Simulation summary

- lanarkite (Pb2O5S): DFT-r2SCAN r2SCAN high-frequency relative permittivity 3.81
- Ho2Ir5B2 [R-3m]: DFT-PBE bulk modulus K 219 GPa
- GeNBr [Pca2_1]: DFT-r2SCAN volume per atom 22 Å³ per atom
- KCuTe [P63/mmc]: r2SCAN+rVV10 density ρ 4.56 g/cm³, decomposition energy (negative if stable) 2 meV/atom, crystal binding energy relative to isolated atoms 3.21 eV/atom
- Fe4Co5Ga [R-3m]: DFT-r2SCAN magnetization M 2.0 μB per atom
- Cu4CaP2 [R-3m]: r2SCAN+rVV10 heat of formation -0.5 eV/atom
- Fe3CoCaNa3O8 [P1]: DFT-r2SCAN theoretical band gap 0.9 eV
- Mn4Au [I4/mmm]: DFT-r2SCAN magnetization M 0.0 μB per atom
- RuLuGe [P-62m]: DFT-r2SCAN shear modulus μ 86 GPa, Young's modulus 216 GPa
- ReTeS [F-43m]: r2SCAN+rVV10 density ρ 8.98 g/cm³, decomposition energy (negative if stable) -30 meV/atom, crystal binding energy relative to isolated atoms 4.97 eV/atom
- Au2TlCsBr6 [I-4m2]: HSEsol theoretical band gap 1.0 eV
- rock salt WN: DFT-r2SCAN density ρ 16.16 g/cm³, decomposition energy (negative if stable) 786 meV/atom, crystal binding energy relative to isolated atoms 6.07 eV/atom, DOS at the Fermi level 0.65 per eV per atom; vs measured: WN (phase not stated): density 15940 kg/m³
- HgMgTe2 [Pmc2_1]: r2SCAN+rVV10 magnetization M 0.0 μB per atom
- BiLu2O4Cl [Cmcm]: DFT-PBE density ρ 8.53 g/cm³, decomposition energy (negative if stable) 93 meV/atom, crystal binding energy relative to isolated atoms 5.68 eV/atom
- La3Ge5 [Fdd2]: r2SCAN+rVV10 heat of formation -0.9 eV/atom
- Cu2HfZrSe4 [Fmm2]: DFT-r2SCAN theoretical band gap 0.0 eV
- CrFe2CuS5 [P2_1/c]: DFT-r2SCAN heat of formation -0.6 eV/atom
- RbKV2H6 [P-6m2]: r2SCAN+rVV10 maximum local moment m_max 1.66 μ_B, saturation magnetisation μ_0M_s 0.00 T, energy by which FM order is favored over the best competing order -339.3 meV per magnetic atom
- SnCN2 [R-3m]: DFT-r2SCAN density ρ 4.06 g/cm³, decomposition energy (negative if stable) 259 meV/atom, crystal binding energy relative to isolated atoms 4.86 eV/atom
- MnAgF5 [P-1]: r2SCAN+U magnetization M 0.4 μB per atom
- Mo2GaKO8 [P-3m1]: DFT-r2SCAN shear modulus μ 26 GPa, Young's modulus 65 GPa
- Fe2BaO4 [P6_322]: r2SCAN+U density ρ 4.56 g/cm³; vs measured: Fe2BaO4 (hexagonal, P63/mmc): density 4.78 g/cm³ (298 K, X-ray)
- YbCuTeF [P4/nmm]: DFT-r2SCAN density ρ 8.50 g/cm³, crystal binding energy relative to isolated atoms 4.23 eV/atom
- Cs7Fe4Te8 [Cmm2]: DFT-PBE density ρ 4.40 g/cm³, decomposition energy (negative if stable) 7 meV/atom, crystal binding energy relative to isolated atoms 2.98 eV/atom
- LaY2O3Br3 [Pmmn]: DFT-r2SCAN density ρ 5.12 g/cm³, crystal binding energy relative to isolated atoms 5.98 eV/atom
- BiNa4O4Cl [C2/m]: HSE06+D3 magnetization M 0.0 μB per atom
- MnOF2 [P6/mmm]: r2SCAN+U magnetization M 0.8 μB per atom
- Hg2TlLi3Te4 [P-3m1]: DFT-HSE06 theoretical band gap 0.6 eV
- FeLiF3 [P-1]: DFT-PBE volume per atom 11 Å³ per atom
- In2Sr3P4 [Pnnm]: DFT-r2SCAN density ρ 4.20 g/cm³, decomposition energy (negative if stable) -14 meV/atom, crystal binding energy relative to isolated atoms 3.66 eV/atom; vs measured: density 4.28 g/cm³ (orthorhombic, X-ray density)
- K2Mn2V9O17 [P1]: r2SCANh maximum local moment m_max 3.99 μ_B, saturation magnetisation μ_0M_s 0.22 T, energy by which FM order is favored over the best competing order -20 meV per magnetic atom
- Pt2Ag2O7 [Fd-3m]: DFT-r2SCAN maximum local moment m_max 0.14 μ_B, saturation magnetisation μ_0M_s 0.09 T, magnitude of the spin polarisation P at the Fermi energy 68 %, energy by which FM order is favored over the best competing order 20 meV per magnetic atom